amorphous form of Ga₂O₃, Ga atom (bonded to 5 O; 3.96 Å from the defect) at an O vacancy (charge +2; the missing O was bonded to 3 Ga; nearest metals Ga at 2.3 Å, Ga at 2.4 Å, Ga at 2.7 Å, Ga at 3.0 Å and Ga at 3.3 Å) by HSE06 on r2SCAN geometries (remark: such values missed their lab check; a learned potential made the glass) -> ⁷¹Ga quadrupole coupling C_Q (eQV_zz/h) -22.0 MHz
amorphous form of InGaZnO₄, Ga atom (bonded to 4 O; 2.27 Å from the defect) at interstitial H (charge +1; as a hydroxyl; nearest metals Ga at 2.3 Å, Ga at 2.4 Å, Zn at 2.6 Å, Zn at 2.6 Å and Ga at 2.9 Å) by DFT (r2SCAN) (remark: such values missed their lab check; a learned potential made the glass) -> ⁷¹Ga quadrupole coupling C_Q (eQV_zz/h) -11.1 MHz, electric field gradient asymmetry parameter 0.46
amorphous In-Ga-Zn oxide (In:Ga:Zn = 4:1:1), Ga atom (neighbours O at 1.87, 1.90, 1.92 and 2.01 Å; H at 1.78 Å; nearest metal Ga at 3.13 Å; 1.78 Å from the defect) at an O vacancy holding one H (charge -1; as H on metal; the missing O was bonded to 1 In and 2 Ga; nearest metals Zn at 1.7 Å, In at 1.8 Å, In at 2.3 Å, In at 2.4 Å and Ga at 3.5 Å) by DFT (r2SCAN) (remark: such values missed their lab check; a learned potential made the glass; metals trap two of the electrons, and in HSE06 such forms are almost never as stable as charge +1) -> ⁷¹Ga quadrupole coupling C_Q (eQV_zz/h) 9.1 MHz, electric field gradient asymmetry parameter 0.53
amorphous In-Ga-O with In:Ga = 1:5, Ga atom (bonded to 4 O; 3.42 Å from the defect) at interstitial H (charge -1; as H on metal; nearest metals Ga at 1.5 Å, Ga at 2.8 Å, Ga at 3.1 Å, Ga at 3.3 Å and In at 3.4 Å) by HSE06 on r2SCAN geometries (remark: such values missed their lab check; a learned potential made the glass; usually not the lowest form at this charge) -> ⁷¹Ga quadrupole coupling C_Q (eQV_zz/h) -15.7 MHz
non-crystalline In–Ga–Zn oxide with [In]:[Ga]:[Zn] = 1:3:2, Ga atom (bonded to 4 O; 2.39 Å from the defect) at interstitial H (charge +1; as a hydroxyl; nearest metals Ga at 2.4 Å, Ga at 2.5 Å, Ga at 2.5 Å, Ga at 2.7 Å and In at 3.2 Å) by HSE06 on r2SCAN geometries (remark: such values missed their lab check; a learned potential made the glass) -> ⁷¹Ga quadrupole coupling C_Q (eQV_zz/h) -18.3 MHz
non-crystalline In–Ga–Zn oxide with [In]:[Ga]:[Zn] = 4:2:3, Ga atom (bonded to 4 O; 3.48 Å from the defect) at an O vacancy holding two H (charge 0; as two H on metals; the missing O was bonded to 3 In; nearest metals In at 2.0 Å, In at 2.2 Å, In at 2.3 Å, Ga at 3.0 Å and Zn at 3.1 Å) by LAK on r2SCAN geometries (remark: such values missed their lab check; a learned potential made the glass) -> ⁷¹Ga quadrupole coupling C_Q (eQV_zz/h) 19.8 MHz
non-crystalline In–Ga–Zn oxide with [In]:[Ga]:[Zn] = 2:1:1, Ga atom (bonded to 4 O at 1.81 to 1.94 Å), pristine structure from quench run 3 by r2SCAN with semicore states (remark: such values missed their lab check; a learned potential made the glass) -> ⁷¹Ga quadrupole coupling C_Q (eQV_zz/h) 21.4 MHz
amorphous In-Ga oxide (In:Ga = 1:1), Ga atom (bonded to 4 O at 1.80 to 1.88 Å), defect-free, quenched sample 4 by LAK on r2SCAN geometries (remark: such values missed their lab check; a learned potential made the glass) -> ⁷¹Ga quadrupole coupling C_Q (eQV_zz/h) 8.2 MHz
non-crystalline In–Ga–Zn oxide with [In]:[Ga]:[Zn] = 3:1:2, Ga atom (bonded to 5 O; 3.95 Å from the defect) at an O vacancy holding one H (charge -1; as H on metal; the missing O was bonded to 2 In, 1 Ga and 1 Zn; nearest metals Zn at 1.9 Å, Ga at 2.0 Å, In at 2.1 Å, In at 2.4 Å and Ga at 3.4 Å) by HSE06 on r2SCAN geometries (remark: such values missed their lab check; a learned potential made the glass; it may ionize in a larger cell; metals trap two of the electrons, and in HSE06 such forms are almost never as stable as charge +1) -> ⁷¹Ga quadrupole coupling C_Q (eQV_zz/h) -23.7 MHz
non-crystalline In–Ga–Zn oxide with [In]:[Ga]:[Zn] = 1:3:6, Ga atom (bonded to 4 O at 1.84 to 1.91 Å) (the higher in coupling of 2 such), pristine structure from quench run 3 by r2SCAN with semicore states (remark: such values missed their lab check; a learned potential made the glass) -> ⁷¹Ga quadrupole coupling C_Q (eQV_zz/h) 13.5 MHz
amorphous In-Ga-O with In:Ga = 1:2, Ga atom (bonded to 5 O at 1.85 to 2.03 Å), pristine structure from quench run 2 by HSE06 on r2SCAN geometries (remark: such values missed their lab check; a learned potential made the glass; the sign means little, as η is near 1) -> ⁷¹Ga quadrupole coupling C_Q (eQV_zz/h) 9.4 MHz
amorphous In-Ga-Zn oxide (In:Ga:Zn = 1:1:2), Ga atom (bonded to 4 O at 1.85 to 1.92 Å), defect-free, quenched sample 3 by HSE06 on r2SCAN geometries (remark: such values missed their lab check; a learned potential made the glass) -> ⁷¹Ga quadrupole coupling C_Q (eQV_zz/h) 18.0 MHz
amorphous Ga-Zn oxide (Ga:Zn = 5:1), Ga atom (bonded to 4 O; 3.79 Å from the defect) at interstitial H (charge -1; as H on metal; nearest metals Ga at 1.7 Å, Ga at 2.0 Å, Ga at 2.5 Å, Zn at 2.9 Å and Ga at 3.1 Å) by DFT (r2SCAN) (remark: such values missed their lab check; a learned potential made the glass; usually not the lowest form at this charge) -> ⁷¹Ga quadrupole coupling C_Q (eQV_zz/h) 14.0 MHz, electric field gradient asymmetry parameter 0.46
amorphous In-Ga oxide (In:Ga = 2:1), Ga atom (bonded to 4 O; 3.23 Å from the defect) at an O vacancy holding one H (charge -1; as H on metal; the missing O was bonded to 2 In and 1 Ga; nearest metals In at 1.4 Å, In at 1.9 Å, Ga at 2.2 Å, In at 3.4 Å and In at 3.4 Å) by DFT (r2SCAN) (remark: such values missed their lab check; a learned potential made the glass; metals trap two of the electrons, and in HSE06 such forms are almost never as stable as charge +1) -> ⁷¹Ga quadrupole coupling C_Q (eQV_zz/h) 22.2 MHz, electric field gradient asymmetry parameter 0.54